{"compound": "(010) Sc6SiSe5 surface", "space_group": "No. 12", "system": "17.2 Å thin film", "method": "TM", "work function [eV]": 3.0}
{"compound": "(001) Sc3Au2Ga4 surface", "space_group": "No. 12", "system": "7.3 Å thin film", "method": "DFT-r2SCAN", "work function [eV]": 4.2}
{"compound": "(110) TaNiAl2 surface", "space_group": "No. 123", "system": "8.0 Å thin film", "method": "DFT-HSE06", "work function [eV]": 4.4}
{"compound": "Ca8Y", "space_group": "I4/mmm", "system": "(001) surface, 10.9 Å film", "method": "r2SCAN+SOC", "work function [eV]": 2.8}
{"compound": "(10-10) Sc3O surface", "space_group": "No. 167", "system": "4.8 Å thin film", "method": "SG4", "work function [eV]": 2.9}
{"compound": "(110) Mg2ScPd surface", "space_group": "No. 216", "system": "9.4 Å thin film", "method": "v2-sregTM", "work function [eV]": 3.6}
{"compound": "(10-10) MnIr3Al2 surface", "space_group": "No. 164", "system": "11.0 Å thin film", "method": "DFT-HSE06", "work function [eV]": 4.6}
{"compound": "(100) Au4Cu3 surface", "space_group": "No. 139", "system": "7.3 Å thin film", "method": "DFT-r2SCAN", "work function [eV]": 4.7}
{"compound": "(110) MnFe2Ge surface", "space_group": "No. 216", "system": "7.9 Å thin film", "method": "DFT-r2SCAN", "remark": "doubtful", "work function [eV]": 4.5}
{"compound": "HPbOI", "system": "P substituting for O in a sheet, 25% P", "method": "r2SCAN+rVV10", "remark": "doubtful", "work function [eV]": 4.8}
{"compound": "Zr2CoSi2", "space_group": "C2/m", "system": "(001) surface, 8.2 Å film", "method": "r2SCAN+rVV10", "work function [eV]": 3.4}
{"compound": "(10-10) Y6Ga2Al surface", "space_group": "No. 189", "system": "13.5 Å thin film", "method": "DFT-HSE06", "work function [eV]": 2.7}
{"compound": "UCoAl", "space_group": "P-62m", "system": "(10-10) surface, 5.6 Å film", "method": "DFT-r2SCAN", "remark": "doubtful", "work function [eV]": 3.1}
{"compound": "(101) Ag4CuZn5 surface", "space_group": "No. 123", "system": "11.5 Å thin film", "method": "DFT-PBEsol", "work function [eV]": 4.4}
{"compound": "(101) rutile MoO2 surface", "system": "5.2 Å thin film", "measured": "MoO2 (P21/c): work function = 5.9 eV (photoemission spectroscopy)", "method": "DFT-r2SCAN", "work function [eV]": 4.5}
{"compound": "La2Ru2Ga2C", "system": "(100)-oriented slab, thickness ≈ 13 Å, indices referred to the ordered cell, In substituted for the outermost Ga", "method": "DFT-r2SCAN", "work function [eV]": 3.8}
{"compound": "YRuSn2", "system": "(001)-oriented slab, slab thickness of about 11 Å, surface indexed in the ordered cell", "method": "DFT-PBEsol", "work function [eV]": 4.1}
{"compound": "(11-20) MoCo3Si5 surface", "space_group": "No. 156", "system": "5.7 Å thin film", "method": "r2SCAN+rVV10", "work function [eV]": 4.9}
{"compound": "Sr4Ca3Zn2", "space_group": "C2/m", "system": "(010) surface, 4.2 Å film", "method": "DFT-PBEsol", "work function [eV]": 2.6}
{"compound": "ScZr3In3", "system": "(0001)-oriented slab, thickness ≈ 12 Å, indices referred to the ordered cell, Cd substituted for the outermost In", "method": "HISS", "remark": "doubtful: this k-mesh is coarse for a metal", "work function [eV]": 4.1}
{"compound": "Au2In3", "system": "(0001)-oriented slab, ≈13 Å thick, In → Sn substitution at the outermost In sites", "method": "DFT-PBEsol", "work function [eV]": 4.0}
{"compound": "Sr2YCu3O6", "system": "(101)-oriented slab, slab thickness of about 11 Å, surface indexed in the ordered cell", "method": "vdW-DF-C09", "work function [eV]": 3.6}
{"compound": "(100) Mg5La2Sc surface", "space_group": "No. 139", "system": "10.0 Å thin film", "method": "DFT-r2SCAN", "remark": "doubtful: the cells may differ in a second way, such as a distortion that only some of them made, so their differences needn't come from the stated change", "work function [eV]": 3.5}
{"compound": "(11-20) CuCrS2 surface", "space_group": "No. 160", "system": "5.2 Å thin film", "method": "DFT-PBEsol", "work function [eV]": 5.0}
{"compound": "Ti3Ta2C4", "space_group": "C2/m", "system": "(001) surface, 19.6 Å film", "method": "r2SCAN+SOC", "work function [eV]": 3.8}
{"compound": "TiAg", "system": "(101) film, about 14 Å thick, with Au for the outermost Ag", "method": "DFT (LDA)", "work function [eV]": 4.7}
{"compound": "(010) Mg2ZnSi surface", "space_group": "No. 38", "system": "9.7 Å thin film", "method": "HISS", "work function [eV]": 4.2}
{"compound": "Ba2Mg6In", "space_group": "C2/m", "system": "(100) surface, 21.2 Å film", "method": "r2SCAN+D3(BJ)", "work function [eV]": 2.6}
{"compound": "Ti4Ru5Si", "space_group": "P4/mmm", "system": "(101) surface, 11.9 Å film", "method": "DFT-PBEsol", "work function [eV]": 3.7}
{"compound": "(100) Zr2TaGe2 surface", "space_group": "No. 127", "system": "3.5 Å thin film", "method": "r2SCAN+SOC", "work function [eV]": 3.9}
{"compound": "(0001) BaPb3 surface", "space_group": "No. 166", "system": "14.3 Å thin film", "method": "DFT (LDA)", "work function [eV]": 3.5}
{"compound": "(100) Sr2Pd surface", "space_group": "No. 140", "system": "11.1 Å thin film", "method": "r2SCAN+D3(BJ)-ATM", "work function [eV]": 2.4}